{"compound": "the gas-phase dissociative ionization e⁻ + GaI → Ga + I⁺ + 2 e⁻", "method": "ωB97M-V//ωB97X-D3(BJ)", "remark": "not checked against measurements", "thermodynamic threshold (T = 0 K) [eV]": 13.67}